Calculated properties

At the transition-state theory on HSE06-D3(BJ)//r2SCAN+rVV10 level, the reaction O-[C8H11O2Si]* + HfCp(NMe2)3 → O-Hf(C5H5)(NMe2)2* + [C8H11O2Si]NMe2 (HfCp(NMe2)3 = (cyclopentadienyl)tris(dimethylamido)hafnium) at a full inhibitor layer of trimethoxy(phenyl)silane (bound by SiPh(OMe)3 + H* → SiC8H11O2* + CH4O; 2.1 per nm²) on a-SiO₂ slab with 4.1 surface OH per nm² (surface cell area 1.45 nm², p = 10 Pa) (remark: not checked against measurements; one patch of a glass that a learned potential made; the slab has a lower form; with estimated vibrations) shows a log10[k(250 °C)/s⁻¹] for the adsorbed precursor state reacting of -18.0.
According to transition-state theory on HSE06-D3(BJ)//r2SCAN+rVV10, the reaction Mo(cht)(CO)2* + H2 → Mo(cht)(CO)(H2)* + CO on amorphous Si3N4 with 4.3 NH2 and 4.3 NH per nm², carrying the product of Mo(cht)(CO)3 → Mo(cht)(CO)2* + CO (1.16 nm² cell, gas at 10 Pa) (remark: not checked against measurements; its edge-sharing tetrahedra may be unusually reactive; one patch of a glass that a learned potential made; the slab has a lower form; with estimated vibrations) has a log10[k(250 °C)/s⁻¹] for the adsorbed precursor state reacting of -7.9.
According to transition-state theory on ωB97M-V//r2SCAN+rVV10, the reaction O-H* + Hf(NEtMe)4 → O-Hf(NEtMe)3* + HNEtMe (Hf(NEtMe)4 = tetrakis(ethylmethylamido)hafnium) at a full inhibitor layer of butylphosphonic acid (bound by BuPO3H2 + OH* → PC4H10O3* + H2O; 3.3 per nm²), less one molecule per cell, on a-HfO₂ slab with 6.7 surface OH per nm² (surface cell area 1.19 nm², p = 10 Pa) (remark: not checked against measurements; one patch of a glass that a learned potential made; with estimated vibrations) has a log10[k(250 °C)/s⁻¹] for the adsorbed precursor state reacting of 5.7.